First-principles data

Compound, Symmetry, Method, Computed band gap [eV]
SrLiBi, "P-6m2, hexagonal", HSE06, 0.62